C₁₀H₂CuF₁₂O₄ [P1̄], under 1 GPa / DFT-LDA / net magnetic moment 0.03 μB/atom
Mn₃NP [Cmcm], alternating spin-up and spin-down (100) planes / HSE12 / net magnetic moment 0.00 μB/atom